Computed values

V$_4$Mo(0001) slab (R$\bar{3}$m, #166), 13.0-Å-thick slab | DFT (LDA) (remark: doubtful: it includes the strain energy of another functional's geometry) | γ$_{surf}$: 3.26 J/m2